According to PBE0-D3(BJ) on r2SCAN+rVV10 geometries, the reaction Nb-O + H2O → Nb-OH + H-O of one molecule with one Nb-O bond in non-crystalline Nb₂O₅ (at a typical Nb–O–Nb linkage of 163°, breaking bond 2 Å, target Nb bonded to 6 O, leaving O to 2 Nb) (remark: barely checked against measurements; a learned potential made the glass; other bonds change too; probably about 0.2 eV too low, to judge by coupled cluster on molecules; the search is unsure in glasses with a metal; includes the molecule's move from another atom, where it may react more easily; the attacked bond doesn't fully break) has an activation barrier (from the molecule's lowest state beside the bond) of 1.36 eV. According to r2SCAN, an O atom (bonded to 4 In; 3.67 Å from the defect) at interstitial H (charge +1; as a hydroxyl; nearest metals Zn at 2.7 Å, In at 2.7 Å, In at 2.9 Å, Zn at 3.0 Å and In at 3.2 Å) in amorphous In-Zn oxide (In:Zn = 2:1) (remark: such values missed their lab check; a learned potential made the glass) has a quadrupole coupling C_Q of ¹⁷O of -1.44 MHz and a field-gradient asymmetry η of 0.32. At the rev-vdW-DF2 level, Co(PF₂)* dissociation to Co* + PF₂* over Al/Co-terminated CoAl(110) (remark: this method puts whole depositions too far uphill; the program warned about an electronic state) shows a reaction energy (each species adsorbed separately) of -0.61 eV. According to rev-vdW-DF2, Ru(CH₃C(CH)C(CH₂)CH₃)(CO)₃* → Ru(CO)₃* + CH₃C(CH)C(CH₂)CH₃* on Ru(0001) has a Ru-C distance in the transition state (breaking bond) of 2.80 Å, a magnitude of the transition state's imaginary frequency (rigid slab) of 30 cm-1, a net Bader charge on the adsorbate in the transition state of -0.78 e and a zero-point correction to the forward barrier of 0.01 eV. At the r2SCAN+rVV10 with HSE06 band edges level, an interstitial Co atom in sphalerite zinc telluride (remark: a lower state may be missing; a further charge may be stable) shows a highest stable charge of 1 e. At the detailed balance with unit sticking on optB88-vdW//rev-vdW-DF2 level, TiCpCl3 adsorbed on Si-terminated TiSi(210) (axes b < c < a) (remark: the same calculation in rev-vdW-DF2 missed its lab check on binding energies) shows a log10 of the desorption rate constant in s⁻¹ (200 °C) of -4.0, a log10 of the desorption rate constant in s⁻¹ (300 °C) of -0.1 and a log10 of the desorption rate constant in s⁻¹ (400 °C) of 2.5. According to ωB97X-D3(BJ), gaseous SiEt4⁺ (doublet, cation of: tetraethylsilane) has a Hirshfeld charge on the Si atom of 0.47 e, a least positive Hirshfeld charge on one ethyl ligand of 0.05 e, a most positive Hirshfeld charge on one ethyl ligand of 0.37 e, a Hirshfeld spin population on the Si atom of 0.17, a lowest Hirshfeld spin population on one ethyl ligand of 0.04 and a highest Hirshfeld spin population on one ethyl ligand of 0.70. According to optB88-vdW//rev-vdW-DF2, the reaction 7 AlH3(N(CH3)3)(g) + Ti(CH3)Cl3(g) → Al3Ti(s) + AlH2(CH3)(g) + 3 AlH2Cl(g) + 7 N(CH3)3(g) + 13/2 H2(g) (remark: this method missed its lab check, putting depositions too far uphill) has an electronic reaction energy of 3.38 eV, a reaction free energy with each gas at 1 bar (200 °C) of -3.10 eV, a reaction free energy with each gas at 1 bar (300 °C) of -4.33 eV and a reaction free energy with each gas at 1 bar (400 °C) of -5.56 eV. According to ωB97M(2)//ωB97M-V, the gas-phase reaction NbHCl4 → NbCl3 + HCl (remark: not checked against measurements; the products need a change of spin) has an activation enthalpy at 298 K (one step) of 176.4 kJ/mol. According to HSE06//r2SCAN+rVV10, the reaction O(surface) + H2S(g) → S(surface) + H2O(g) on initially bare anatase TiO2(101), after replacing 2.6 O per nm² by S (1.16 nm² surface cell) (remark: not checked against measurements) has a mean reaction energy (from zero up to this coverage) of 0.22 eV and a mean reaction energy (from 1.7 per nm² up to this coverage) of 0.21 eV. According to r2SCAN+rVV10, the reaction O-H* + HfCl4 → O-HfCl3* + HCl at a full inhibitor layer of (dimethylamino)trimethylsilane (bound by SiMe3(NMe2) + H* → SiC3H9* + C2H7N; 2.0 per nm²) on β-Si₃N₄(0001) with mixed OH/NH termination (6.0 and 6.0 groups per nm², respectively) (1.50 nm² supercell) (remark: not checked against measurements; from a constrained structure, not a true saddle; the slab has a lower form) has a transition-state energy (relative to the separated reactants) of 0.81 eV, an activation barrier (from the adsorbed state) of 1.16 eV and a shift of the transition-state energy by the inhibitor (inhibited less uninhibited surface, each at its best site) of 0.71 eV. At the r2SCAN-D4//ωB97X-D3(BJ) level, the gas-phase ion-pair formation e⁻ + GeF2(OH)2 → GeF2(OH)⁺ + OH⁻ + e⁻ (remark: not checked against measurements) shows a thermochemical threshold energy at 0 K of 11.94 eV. At the r2SCAN ΔSCF on HSE06 geometries level, a Si atom (bonded to 3 N at 1.75 to 1.77 Å and 1 Si at 2.42 Å; 1.8 Å from the defect's centre; 2.2 Å into the amorphous Si3N4 from the interface at the Ga face (0001) of GaN) at an N vacancy (charge -1; 1.5 Å into the amorphous Si3N4 from the interface at the Ga face (0001) of GaN) in a stack of GaN with Si₃N₄ films on its polar faces (remark: atoms' shifts narrowly missed their lab check; one small model of the interface; a bond of the stack has broken; the frozen core made Si's shifts 12% too large in test molecules) shows a core-level Si 2p binding-energy shift (relative to the mean line inside the amorphous Si3N4 without the defect) of -1.25 eV. According to B2GP-PLYP-D3(BJ)//ωB97X-D3(BJ), gaseous Zr(OEt)⁻ (triplet, anion of: ethoxozirconium) (remark: the singlet is spin-contaminated, so the true gap is probably about twice this; spin-contaminated) has an electronic energy of the singlet relative to the triplet of 0.22 eV. At the rev-vdW-DF2 level, HCOO(ads) on Ir(111) (surface cell area 1.03 nm²) shows a work function (1.0 per nm²) of 5.28 eV, a mean Bader charge per adsorbate (1.0 per nm²) of -0.48 e, a work function (2.9 per nm²) of 4.58 eV, a mean Bader charge per adsorbate (2.9 per nm²) of -0.49 e, a work function (4.8 per nm²) of 4.04 eV and a mean Bader charge per adsorbate (4.8 per nm²) of -0.48 e. At the r2SCAN with spin–orbit coupling + a Boltzmann size-effect model level, D022 tantalum trialuminide (TiAl3 prototype, tI8, grain-boundary-free, fully diffuse surfaces, orientationally averaged) (remark: not checked against measurements; its bulk resistivity comes from a calculation that missed its lab check) shows a thin-film resistivity at 295 K (5 nm thick) of 110 μΩ cm, a thin-film resistivity at 295 K (10 nm thick) of 76.1 μΩ cm, a thin-film resistivity at 295 K (20 nm thick) of 56.4 μΩ cm and a thin-film resistivity at 295 K (50 nm thick) of 42.8 μΩ cm. At the LAK on r2SCAN geometries level, an O atom (bonded to 1 In and 2 Ga; 2.96 Å from the defect) at an O vacancy holding one H (charge -1; as H on metal; the missing O was bonded to 1 In and 2 Ga; nearest metals Ga at 1.7 Å, In at 1.8 Å, Ga at 2.3 Å, Ga at 3.2 Å and Ga at 3.3 Å) in a-In–Ga–Zn–O with cation ratio In:Ga:Zn = 1:4:1 (remark: such values missed their lab check; a learned potential made the glass; metals trap two of the electrons, and in HSE06 such forms are almost never as stable as charge +1) shows a quadrupole coupling C_Q of ¹⁷O of 5.08 MHz. At the r2SCAN+rVV10 level, Fe_Ti at the 180° domain wall parallel to (100) in the tetragonal phase of PbTiO₃ (strained to match SrTiO₃ in a and b, defect carrying charge -1 at (0.5, 0.5, 0.5) in units of the non-polar parent's lattice vectors, sheet density of one defect per 65 Å² of wall) (remark: not checked against measurements; uncorrected for its images' field, which can attract the wall) shows a binding energy to the wall (positive if they attract) of 0.062 eV and a size of its energy difference between the two domains of 0.000 eV. At the RPBE//r2SCAN+rVV10 level, the reaction Pb* + 2 F* + CH4(g) → Pb vacancy + PbF(CH3)(g) + HF(g) at a top Pb atom (originally bonded to 7 F) on β-PbF₂(111) slab (1.35 nm² surface cell) (remark: r2SCAN+rVV10 missed its lab check on which materials etch; the vacancy's form may be peculiar to r2SCAN+rVV10) shows an overall reaction energy per atom removed of 4.52 eV. At the r2SCAN level, a Ga atom (with a share of the trapped electrons; neighbours O at 1.89, 1.91 and 1.95 Å; nearest metal In at 2.64 Å; 1.43 Å from the defect) at an O vacancy (charge 0; the missing O was bonded to 1 In and 2 Ga; nearest metals Ga at 1.4 Å, In at 1.7 Å, Ga at 2.9 Å, Zn at 3.3 Å and Ga at 3.4 Å) in a-In–Ga–Zn–O with cation ratio In:Ga:Zn = 1:2:1 (remark: such values missed their lab check; a learned potential made the glass) shows a quadrupole coupling C_Q of ⁷¹Ga of -16.2 MHz and a field-gradient asymmetry η of 0.34. According to rev-vdW-DF2, the H-elimination step cyclo[CH₂CH₂CH₂CH₂CH₂]* → cyclo[CH₂CH₂CH₂CH₂CH]* + H* on an Mo(321) slab (remark: not checked against measurements) has a reaction energy (each species adsorbed separately) of -1.01 eV. At the LAK + defect scattering theory level, S on Al's site in RuAl (Pm-3m) (remark: not checked against measurements) shows a residual resistivity in the dilute limit of 3.37 μΩ cm per at.%. At the r2SCAN+rVV10 level, the etch step (*O)Si(OH)3 + H2O(g) + H2O(g) → *OH + H2O(g) + Si(OH)4(g) (H2O breaking the last Si-O back bond, with a second H2O as the proton's relay; once the site has reacted with 1 H2O) on α-quartz SiO2(0001) with 9.7 geminal silanols per nm² (1.44 nm² cell) shows a length of the new O-H bond in the product of 0.97 Å. According to r2SCAN+rVV10, CoCp(CO)2 adsorbed on bare Si0.5Ge0.5(100), with buckled dimers (p(2×2)) (not dissociated, surface concentration 0.82E14 cm-2) (remark: partly dissociated, with a bond stretched by over 18%; one random arrangement of the alloy) has a deformation energy of the surface of 0.77 eV, a deformation energy of the adsorbate of 2.14 eV, an interaction energy of the deformed adsorbate and surface of -4.49 eV and a nonlocal dispersion term of the adsorption energy of -0.48 eV. At the detailed balance with unit sticking on rev-vdW-DF2 level, Al(CH3CH(CH2)CH3)2(acac) adsorbed on Al/Ni-terminated NiAl(110) (acac: acetylacetonate) (remark: this method missed its lab check on binding energies) shows a log10 of the desorption rate constant in s⁻¹ (200 °C) of 8.7, a log10 of the desorption rate constant in s⁻¹ (300 °C) of 10.9 and a log10 of the desorption rate constant in s⁻¹ (400 °C) of 12.4. According to HSE06 on r2SCAN geometries, a Zn atom (bonded to 3 O and 1 H; to 4 O without the defect; 1.78 Å from the defect) at an O vacancy holding one H (charge +1; as H on metal; the missing O was bonded to 1 Ga and 3 Zn; nearest metals Ga at 1.9 Å, Zn at 2.1 Å, Zn at 2.7 Å, Zn at 3.3 Å and Zn at 3.4 Å) in underdense amorphous InGaZnO₄ of density 5.53 g/cm³ (remark: such values missed their lab check; a learned potential made the glass) has a quadrupole coupling C_Q of ⁶⁷Zn of 29.0 MHz. According to ωB97M-V with measured sublimation enthalpies and rev-vdW-DF2's formation energy of the solid, the reaction Ni(dmap)2(g) + 2 SiH3Cl(g) → NiSi(s) + 2 CH3N(CH3)CH2C(CH3)O(g) + SiCl2(g) + 4 H2(g) (dmap: 1-dimethylamino-2-propoxide) (remark: this method missed its lab check) has a reaction enthalpy at 298 K of 0.87 eV. At the r2SCAN level, the vacancy–vacancy complex (V_As–V_B) in cubic boron arsenide (F-43m, cubic) (most stable geometry for each charge state) (remark: not checked against measurements) shows a relaxation volume (charge +1, Fermi level at the valence band top) of 1.0 Å³, a relaxation volume (charge +1, Fermi level at the conduction band bottom) of -0.2 Å³, a slope of the formation energy with tensile biaxial strain in the (001) plane (charge +1, Fermi level at the valence band top) of -13 meV/%, a slope of the formation energy with tensile strain under uniaxial stress along [110] (charge +1, Fermi level at the valence band top, minimum over orientations) of -19 meV/% and a slope of the formation energy with tensile strain under uniaxial stress along [110] (charge +1, Fermi level at the valence band top, maximum over orientations) of 6 meV/%. At the ωB97M-V/C-PCM//B3LYP-D4 level, the Si–Si cleavage step in silicon wet etching by aqueous OH⁻ with N(CH₃)₄⁺ (cluster model SiH(SiH₃)₂-SiH₃) (3 additional explicit water molecules, 1 M preassociated etchant, associative pathway) (remark: this method missed its lab check; in ωB97M-V/SMD it lies below a neighboring minimum, so is no barrier from that side) shows a Gibbs energy of the third transition state relative to the separated reactants (H transfer, 25 °C) of 30.1 kJ/mol. At the PBEsol level, rutile-structured TiO₂ with 4 aluminum substituted for titanium and 2 missing oxygen atoms per 8 formula units (lowest in energy of the configurations sampled, zero-stress P1 structure, undistorted rutile axes a ≤ b, monodomain at 0 K with strain held fixed) (remark: the same calculation in r2SCAN+rVV10 missed its lab check; the rutile cell is probably only metastable; undoped rutile TiO2 comes out much too soft) shows a mean static permittivity of 24.5, a static permittivity along a of 26.4, a static permittivity along b of 27.4 and a static permittivity along c of 19.5. According to PBEsol, AlN:P (wurtzite, 4.17% of anion sites substituted) (supercell of Al₄₈P₂N₄₆, σij = 0 for all components) has a static permittivity perpendicular to c (at fixed strain) of 8.65 and a static permittivity along c (at fixed strain) of 10.63. At the CCSD(T)//ωB97X-D3(BJ) level, the reaction InO(OH)(g) + e⁻ → In(OH)⁻(g) + O(g) (remark: not checked against measurements) shows a thermochemical threshold energy at 0 K of 2.32 eV.